{"compound": "CsGeSbBr₆", "space_group": "No. 149", "method": "PBEsol", "E_f [eV atom⁻¹]": -1.02}
{"compound": "NbAu₅", "space_group": "No. 65", "method": "MACE-MPA-0 (machine-learned potential)", "remark": "doubtful: it relaxed to a cell whose proportions differ from the given one's by over 8%", "E_f [eV atom⁻¹]": 0.02}
{"compound": "Rb₂AuF", "space_group": "No. 166", "method": "r2SCAN", "E_f [eV atom⁻¹]": -1.51}
{"compound": "chalcopyrite silver aluminum telluride", "method": "PET-MAD-S 1.6+D3(BJ) (machine-learned potential)", "E_f [eV atom⁻¹]": -0.41}
{"compound": "Ti₃WAl₄", "space_group": "No. 12", "method": "PET-OMAD-S (machine-learned potential)", "E_f [eV atom⁻¹]": -0.31}
{"compound": "WRu2Cu", "space_group": "Fm-3m", "method": "LDA", "E_f [eV atom⁻¹]": 0.11}
{"compound": "Na2Li2SrP2", "space_group": "R-3m", "method": "revTPSS", "remark": "doubtful: it includes the strain energy of another functional's geometry", "E_f [eV atom⁻¹]": -0.74}
{"compound": "CaAuRuSi₂", "space_group": "No. 119", "method": "r2SCAN", "E_f [eV atom⁻¹]": -0.59}
{"compound": "Mg₅Ag₃", "space_group": "No. 65", "method": "rev-vdW-DF2", "remark": "doubtful: it includes the strain energy of another functional's geometry", "E_f [eV atom⁻¹]": -0.18}
{"compound": "Ni₂B (dinickel boride)", "space_group": "No. 12", "method": "PET-OMat-S (machine-learned potential)", "E_f [eV atom⁻¹]": -0.27, "observed": "Ni2B (tetragonal, I4/mcm): formation enthalpy -63.8 kJ/mol (298 K)"}
{"compound": "Tl₂SBr₂Cl₄", "space_group": "No. 139", "method": "PET-OMAD-S (machine-learned potential)", "E_f [eV atom⁻¹]": -0.57}
{"compound": "Bi₂Se₅", "space_group": "No. 43", "method": "r2SCAN", "E_f [eV atom⁻¹]": -0.18}